Calculated properties

LDA gives Al0.75Sc0.25N:O in the held-flat layered hexagonal structure, O on 6.25% of anion sites, compensating cation vacancies on 2.08% of cation sites (epitaxial constraint: wurtzite-phase (0001), biaxial strain 0%, single quasirandom configuration, Al35Sc12N45O3) (remark: not checked against measurements) an energy relative to the wurtzite film of 239.0 meV per formula unit.